Within transition-state theory on r²SCAN+rVV10, the etch step (*Si)3SiF + HF(g) → (*Si)2SiF2 + *SiH (HF breaking the Si-Si back bond) on Si(111) with one H on each top Si atom (1.15 nm^2 surface supercell) (remark: this method missed its lab check on barriers) is found to have a log10(rate/s⁻¹) per free site, from the gas at 1 Torr and 25 °C of -20.3, a log10(rate/s⁻¹) per free site, from the gas at 1 Torr and 250 °C of -10.3, a log10(rate/s⁻¹) per free site, from the gas at 1 Torr and 600 °C of -4.9, a common logarithm of the elementary-step rate constant in s⁻¹ at 25 °C, referenced to the adsorbed state of -15.4 and a common logarithm of the elementary-step rate constant in s⁻¹ at 250 °C, referenced to the adsorbed state of -3.7. The etch step (*O)3TiF + HF(g) → (*O)2TiF2···*OH (HF adding across the Ti-O back bond; Ti in place of the reacting Si atom) on α-cristobalite SiO2(101) with 4.9 single silanols per nm² (1.63 nm² cell) was studied in transition-state theory on HSE06-D3(BJ)//r²SCAN+rVV10 with a ωB97M-V cluster correction (remark: r2SCAN+rVV10 missed its lab check on barriers), where its log10(r/s⁻¹) for barrier crossing per vacant site from the gas at 1 Torr and 25 °C equals 2.7, its log10(r/s⁻¹) for barrier crossing per vacant site from the gas at 1 Torr and 250 °C equals 2.6, its log10(r/s⁻¹) for barrier crossing per vacant site from the gas at 1 Torr and 600 °C equals 2.6, its decadic logarithm of the barrier-crossing rate constant in s⁻¹ from the adsorbed state at 25 °C equals 6.8, its decadic logarithm of the barrier-crossing rate constant in s⁻¹ from the adsorbed state at 250 °C equals 9.5 and its decadic logarithm of the barrier-crossing rate constant in s⁻¹ from the adsorbed state at 600 °C equals 10.9. The reaction Si3H8(g) → Si2H5* + SiH3* (dissociative adsorption) at the two atoms of one dimer (bare Ge and bare Ge) on Si(001)-(2×1) with all other surface sites capped by H (periodic surface cell, 2.36 nm²) was studied in transition-state theory on rev-vdW-DF2//r²SCAN+rVV10 (remark: r2SCAN+rVV10 missed its lab check on barriers), where its log10(rate/s⁻¹) per free site from the gas at 1 Torr, 400 °C equals 0.5, its log10(rate/s⁻¹) per free site from the gas at 1 Torr, 600 °C equals 0.5, its log10(rate/s⁻¹) per free site from the gas at 1 Torr, 800 °C equals 0.5, its log10(rate/s⁻¹) per free site from the gas at 1 Torr, 1000 °C equals 0.6, its log k (base 10, s⁻¹) referenced to the adsorbed state, T = 400 °C equals 8.1 and its log k (base 10, s⁻¹) referenced to the adsorbed state, T = 600 °C equals 8.9.